Computed values

Formula, Symmetry, Case, Theory, Remark, Result
In3PdIr2Mg3, -, "slab model of the (10-10) surface, thickness ≈ 13 Å, indices referred to the ordered cell", SOGGA, -, average DOS within approximately ±0.2 eV of the Fermi level 0.428 states/eV per atom
Mg2Rh2Al, P4/mbm, "(100) surface, 6.3 Å film", PBEsol, -, average DOS within approximately ±0.2 eV of the Fermi level 0.465 states/eV per atom
Sn3GeS3Se5, No. 156, "Cr replacing Sn (site 2 of 3), 1 in every 12 substituted", rVV10, doubtful: it relaxed to a cell whose proportions differ from the given one's by over 8%, total spin magnetic moment of the cell 2.5 μB; max. atomic spin moment ms 2.635 μB
RuSrO3, No. 194, -, LDA, doubtful: it includes the strain energy of another functional's geometry, ΔEf -2.27 eV atom⁻¹
(110) ZnCN2 surface, No. 122, 6.2 Å thick film, r2SCAN+D3(BJ), "doubtful: the cells may differ in a second way, such as a distortion that only some of them made, so their differences needn't come from the stated change", valence band maximum below the vacuum level 6.39 eV
NbSeTe, No. 160, "2D sheet, 3-layer slab", MS-B86bl, -, average DOS within approximately ±0.2 eV of the Fermi level 0.963 states/eV per atom
La2NiZnO6, C2/m, "neutral Zn vacancy, 40-atom cell", MS1, -, total spin magnetic moment of the cell 2 μB; max. atomic spin moment ms 0.113 μB
Hf5C4N, No. 12, -, PET-MAD-S 1.6 (machine-learned potential), -, shear modulus (VRH average) 173.6 GPa; E_Hill 414.2 GPa; Poisson's ratio νH in the Hill approximation 0.193; longitudinal wave speed cL in a polycrystal 5.957 km/s; polycrystalline transverse sound velocity 3.675 km/s; elastic Debye temperature θD 522.5 K